Compound & Case & Functional & Remark & Interlayer separation Δz between cation planes 1 and 2 (plane 1 at the positive polar surface) [Å] & Interlayer separation Δz between cation planes 2 and 3 (plane 1 at the positive polar surface) [Å] & Interlayer separation Δz between cation planes 3 and 4 (plane 1 at the positive polar surface) [Å] & Interlayer separation Δz between cation planes 4 and 5 (plane 1 at the positive polar surface) [Å] & Interlayer separation Δz between cation planes 5 and 6 (plane 1 at the positive polar surface) [Å] \\
\hline
unsupported 6-cation-layer (001) slab cleaved from ferroelectric o-Hf$_{0.5}$Zr$_{0.5}$O$_2$ (Pca21) & polar axis c, Hf and Zr in alternate planes, with 2 × (O replaced by NH) on each face per 26 Å² cell, faces named by its polarization as cut & r2SCAN+rVV10 & not checked against measurements; the film left that phase as it relaxed, and what it became depends on the search & 2.543 & 2.634 & 2.623 & 2.634 & 2.544 \\